DFT results

At the HSE06 level, GeK2OS2 (#12) shows a calculated bandgap energy of 4.1 eV.

According to r²SCAN, RhSn4 (#142) has a calculated bandgap energy of 0.0 eV.

According to GW (G0W0@r²SCAN), Rb2S3 (#36) has a calculated bandgap energy of 3.4 eV.

At the HSE06 level, Cl6Cs2Pb (#225) shows a calculated bandgap energy of 2.4 eV.